Calculated properties

With r2SCAN+rVV10, we obtain for SnPdBa2 [No. 160] a magnetization M of 0.09 μB/atom.